Ag2PdRuF8 [P-1] by DFT-r2SCAN → maximum spin moment within an atomic sphere 1.14 Bohr magnetons
hexagonal TmAgGe [#189] by DFT-HSE06 (remark: 4f levels left out) → theoretical energy gap 0.00 eV